Within LAK on r2SCAN geometries, an O atom (neighbours Ga at 1.87 Å (which has 4 O), Ga at 1.94 Å (3 O), In at 2.21 Å (6 O); 3.27 Å from the defect) at an O vacancy (charge 0; the missing O was bonded to 2 In and 2 Ga; nearest metals Ga at 1.5 Å, Ga at 1.7 Å, In at 2.5 Å, In at 2.7 Å and In at 3.6 Å) in amorphous ternary oxide containing indium and gallium in a mole ratio of 3 to 1 (remark: such values missed their lab check; a learned potential made the glass) is found to have a ¹⁷O QCC (C_Q) of 3.99 MHz and a quadrupolar asymmetry parameter η_Q of 0.74.

An O atom (bonded to 3 Ga at 1.83 to 1.92 Å) (the 3rd highest in coupling of 3 such) in amorphous ternary oxide containing gallium and zinc in a mole ratio of 5 to 1 (defect-free, quenched sample 6) was studied in r2SCAN meta-GGA (remark: such values missed their lab check; a learned potential made the glass), where its ¹⁷O QCC (C_Q) equals 4.39 MHz and its quadrupolar asymmetry parameter η_Q equals 0.52.

Within HSE06 on r2SCAN geometries, an O atom (bonded to 2 Ga and 1 Zn at 1.83 to 2.06 Å) in amorphous ternary oxide containing gallium and zinc in a mole ratio of 1 to 1 (defect-free, quenched sample 6) (remark: such values missed their lab check; a learned potential made the glass) is found to have a ¹⁷O QCC (C_Q) of 5.43 MHz.

Within r2SCAN meta-GGA, an O atom (bonded to 2 In and 2 Zn; 2.98 Å from the defect) at an O vacancy holding one H (charge -1; as H on metal; the missing O was bonded to 3 In and 1 Zn; nearest metals In at 2.0 Å, In at 2.0 Å, Zn at 2.3 Å, In at 2.5 Å and In at 3.7 Å) in a-In–Ga–Zn–O with cation ratio In:Ga:Zn = 5:1:3 (remark: such values missed their lab check; a learned potential made the glass; it may ionize in a larger cell; metals trap two of the electrons, and in HSE06 such forms are almost never as stable as charge +1) is found to have a ¹⁷O QCC (C_Q) of 2.03 MHz and a quadrupolar asymmetry parameter η_Q of 0.63.